LiBaInSb2 (I-4m2) by PET-OMat-S (machine-learned potential) -> ΔE_f -0.65 eV per atom